Calculated properties

[LDA (VWN)] FeCo₂Pt (Pmm2), +1.6% uniaxial strain along [010]: magnetic moment per atom = 1.54 μ_B/atom
[RPBE] LiCo₄PBi₂ (P4/mmm) (remark: doubtful): magnetic moment per atom = 0.14 μ_B/atom
[LDA] Mn₃PtTe₄ (C2/m), spins ferromagnetic: magnetic moment per atom = 1.24 μ_B/atom
[PBE] Hg₂CrO₄ (I4/mmm): magnetic moment per atom = 0.15 μ_B/atom